DFT results

| crystal | space group | functional | remark | CBM effective mass [mₑ] |
|---|---|---|---|---|
| rhombohedral Cu₂ScNaCl₆ | R3̄, #148 | HSEsol+SOC | doubtful | 2.64 |
| Fr2Ag3Au3S4 | P-1 | r2SCAN | - | 0.40 |
| triclinic GaInAg₂SSe₃ | P1, #1 | PBEsol | doubtful: the gap is so narrow that the bands may be inverted | 0.04 |
| trigonal Ba₃STe₂ | P3̄m1, #164 | LDA | - | 0.35 |
| SnPb2SiO8 | C2/m | HSE06 | - | 0.19 |
| tetragonal Ba₂AlTaO₆ (barium aluminum tantalate) | P4/mmm, #123 | PBEsol | doubtful | 0.41 |
| trigonal MgBe₃S₃Se | P3m1, #156 | r2SCAN | doubtful | 0.53 |
| rhombohedral SnSr₄S₅ | R3̄m, #166 | PBEsol | - | 0.37 |
| rhombohedral Mg₄N₂ClI | R3̄m, #166 | r2SCAN | - | 0.23 |
| Mg3Zn2O5 | C2/m | PBEsol | - | 0.28 |
| orthorhombic Al₅P₄As | Imm2, #44 | LDA | doubtful | 0.31 |
| monoclinic AuAg₃CsRbP₂ | Cm, #8 | TM | doubtful | 0.24 |
| monoclinic Ge₂SO₃ | P2₁, #4 | r²SCAN+rVV10 | - | 0.43 |
| trigonal LiBiF₆ (lithium hexafluorobismuthate) | P312, #149 | PBEsol | - | 1.00 |
| monoclinic Li₂BaSiTe₃Se | Cm, #8 | vdW-DF2 | - | 0.40 |
| rhombohedral Al₃InCd₂O₈ | R3̄m, #166 | PBEsol | - | 0.26 |
| cubic CdHe₂TiF₆ | Fm3̄m, #225 | r²SCAN+D3(BJ) | doubtful | 8.88 |
| Sr4PbTe3Se2 | Cm | r2SCAN | doubtful | 0.20 |
| monoclinic MgSb₂F₈ | C2/m, #12 | HSE06+D3(BJ) | doubtful | 1.25 |
| rhombohedral Al₄InN₅ | R3m, #160 | r2SCAN | - | 0.33 |
| hexagonal KHBr₂ | P6₃/mmc, #194 | PBEsol | - | 0.43 |
| orthorhombic SnTlCsCl₅Br | Imm2, #44 | r2SCAN | - | 0.52 |
| monoclinic GaInMg₂Li₂O₆ | C2, #5 | rev-vdW-DF2 | - | 0.33 |
| rhombohedral AlIn₃Sc₃N₇ | R3m, #160 | PBEsol | - | 0.43 |
| tetragonal HgAgNaSiTe₄ | I4̄, #82 | PBEsol | - | 0.09 |
| monoclinic La₃KCs₂Te₆ | C2/m, #12 | r2SCAN | doubtful | 0.59 |
| orthorhombic Sn₄SrSe₂S₃ | Immm, #71 | r2SCAN | doubtful: the gap is so narrow that the bands may be inverted | 0.15 |
| B3N2P | I-4m2 | vdW-DF3-opt1 | - | 0.43 |
| rhombohedral SnSrSe₂ | R3̄m, #166 | r2SCAN | - | 0.24 |
| triclinic Al₂Cu₂S₂TeSe | P1, #1 | WC | - | 0.17 |
| Mg2BeO3 | Cc | r2SCAN | - | 0.40 |
| Ge2O3 | R-3 | r²SCAN+rVV10 | - | 1.12 |